{"formula": "the reaction SiH4* → SiH3* + H* on Cu(111)", "xc": "harmonic transition-state theory on r²SCAN+rVV10//rev-vdW-DF2", "remark": "the same calculation in rev-vdW-DF2 missed its lab check on barriers", "log10(k1/s⁻¹), forward step, T = 200 °C": 13.0, "log10(k1/s⁻¹), forward step, T = 300 °C": 13.1, "log10(k1/s⁻¹), forward step, T = 400 °C": 13.1, "log10 of the reverse rate constant in s⁻¹ at 300 °C, per site at unit coverages": 8.2, "log10 of the reaction probability per incident gas molecule at 300 °C": 0.0}
{"formula": "InGaZnO4 (amorphous)", "case": "O atom (bonded to 1 In, 2 Ga and 1 Zn at 1.85 to 2.21 Å), undefected host, quenched structure no. 6", "xc": "r²SCAN with semicore states", "remark": "such values missed their lab check; a learned potential made the glass", "C_Q (e²qQ/h) of ¹⁷O [MHz]": -1.99}
{"formula": "the reaction AlH(dmap)* → Al(dmap)* + H* on Al/Ni-terminated NiAl(110)", "case": "dmap: 1-dimethylamino-2-propoxide", "xc": "r²SCAN+rVV10//rev-vdW-DF2", "remark": "this method puts whole depositions too far uphill", "energy change of the surface reaction, each species adsorbed on its own [eV]": -0.15}
{"formula": "zinc-blende GaAs", "sg": "F-43m", "case": "Mo_Ga, charge -1, defect conc. 1E20 cm-3, w/o free-carrier scattering", "xc": "r²SCAN + T-matrix and Boltzmann transport", "remark": "this method missed its lab check on dopants that give free carriers; the change in the bonds probably reaches beyond the atoms calculated", "mean phonon-defect scattering rate τ⁻¹ at 0.5 THz from the mass perturbation VM alone [ns⁻¹]": 0.0016, "mean phonon-defect scattering rate τ⁻¹ at 1 THz from the mass perturbation VM alone [ns⁻¹]": 0.034, "mean phonon-defect scattering rate τ⁻¹ at 1.5 THz from the mass perturbation VM alone [ns⁻¹]": 0.32, "mean phonon-defect scattering rate τ⁻¹ at 2 THz from the mass perturbation VM alone [ns⁻¹]": 3.1, "mean phonon-defect scattering rate τ⁻¹ at 3 THz from the mass perturbation VM alone [ns⁻¹]": 4.2, "mean phonon-defect scattering rate τ⁻¹ at 4 THz from the mass perturbation VM alone [ns⁻¹]": 0.79}
{"formula": "alpha-Ga2O3", "sg": "R-3c", "case": "Sn_Ga, q = +1, defect density 1×10²⁰ cm⁻³, without phonon-carrier scattering, orientational average", "xc": "PBEsol (partly with r²SCAN force constants) + T-matrix and Boltzmann transport", "remark": "the same calculation in r2SCAN missed its lab check on dopants that give free carriers; the defect's scattering is probably a little low", "lattice thermal conductivity κL at 300 K for a boundary mean free path of 20 nm [W/m·K]": 5.55, "lattice thermal conductivity κL at 300 K for a boundary mean free path of 100 nm [W/m·K]": 8.49, "lattice thermal conductivity κL at 300 K for a boundary mean free path of 1000 nm [W/m·K]": 12.4}
{"formula": "hydroxylated m-ZrO2(-111) at a bridging OH coverage of 4.5 nm⁻²", "case": "C atom (bonded to 3 H and C) of intact adsorbed EtOH, 0.75 nm⁻² coverage", "xc": "PBEsol ΔSCF on r²SCAN+rVV10 geometries", "remark": "not checked against measurements; a bond of the surface opens", "core-level C 1s binding-energy shift (relative to C bonded to 3 H and C in gaseous EtOH) [eV]": -0.69}
{"formula": "bulk solid CaF2", "sg": "Fm-3m", "case": "etch reaction CaF2(s) + NH3(g) → CaF2(NH3)(g)", "xc": "r²SCAN+rVV10", "overall reaction energy, normalised to the number of atoms removed [eV]": 3.65}
{"formula": "gaseous Si(allyl)Me2", "case": "name: (allyl)dimethylsilicon", "xc": "ωB97M-V//ωB97X-D3(BJ)", "remark": "not checked against measurements", "first adiabatic ionization energy [eV]": 5.86}
{"formula": "adsorbate-free Si(001)-(2 × 1)", "case": "reaction SnCl2(g) → SnCl2* (addition to dangling bonds; the Sn atom bridges the two sites) at neighbouring atoms of two dimers in one row (bare Si and bare Si), simulation box cross-sectional area: 2.36 nm2", "xc": "r²SCAN+rVV10", "remark": "its k-points omit Γ, so the gap may be too wide", "calculated thin-slab band gap including surface states before the reaction [eV]": 0.58}
{"formula": "CH3NCH2 adsorbed on Si-terminated NbSi2(10-12)", "xc": "rev-vdW-DF2", "ΔE_ZPE upon adsorption [eV]": 0.07, "sum of net atomic Bader charges over the adsorbate [e]": -1.32, "work function shift on adsorption at 1 adsorbate per 1.53 nm² [eV]": -0.41, "highest harmonic vibrational frequency of the adsorbate [cm^-1]": 2990}
{"formula": "KTaO3 (4H)", "case": "zero applied stress", "xc": "DFT (PBEsol)", "remark": "not checked against measurements; the 4H hexagonal cell's phonons weren't tested", "E − E_perovskite [meV per formula unit]": 560.4}
{"formula": "gas-phase dissociative electron attachment e⁻ + Ti(NH2)3(NMe2) → Ti(NH2)3 + NMe2⁻", "xc": "ωB97M-V//ωB97X-D3(BJ)", "remark": "not checked against measurements", "thermochemical reaction threshold ΔE(0 K) [eV]": 2.58}